First-principles data

When the (210) surface plane of KCuGe in No. 198 is calculated with r2SCAN meta-GGA, the work function Φ is 2.30 eV.